W_In-H complex near the amorphous Al₂O₃/bixbyite In₂O₃(001) interface, in bixbyite In₂O₃, 3.7 Å from interface 1
functional: HISS
remark: one site in one model; one charge is only metastable; the passivant doesn't stay bonded at the defect; the same calculation in HSE06 missed its lab check
transition level above valence band of bixbyite In2O3 (+2/+1): 4.05 eV